Simulation summary

DFT-LDA predicts that ZnBeCaGe2 [No. 129] has a lattice constant a of 4.041 Å, a lattice constant c of 9.937 Å, a density of 5.315 g/cm³, a mean distance to the nearest neighbour of 2.476 Å and a shortest distance between two atoms of 2.219 Å.
DFT (PBE) gives zirconium titanate (ZrTiO4) [No. 7] a lattice constant a of 4.997 Å, a lattice constant b of 4.998 Å, a lattice constant c of 5.413 Å, a density of 5.020 g/cm³, a mean distance to the nearest neighbour of 1.922 Å and a β of the conventional cell of 96.33 °. Measurements on ZrTiO4 (orthorhombic, Pbcn) find a density of 5.15 g/cm³ (theoretical density from unit cell).